Computed values

r2SCAN-D4//ωB97X-D3(BJ) gives gaseous CoCp(py)⁻ (doublet, anion of: (cyclopentadienyl)(pyridine)cobalt) a ΔE_el(doublet → quartet) of 0.31 eV.